Computed values

Calculations on the (0 0 1) facet of Zn₄Co₃ (I4/mmm, #139) (slab: large) with r2SCAN yield an adsorption energy of C by r2SCAN of 2.44 eV, an adsorption energy of O by r2SCAN of -0.52 eV and an adsorption energy of C less that of O by r2SCAN of 2.97 eV.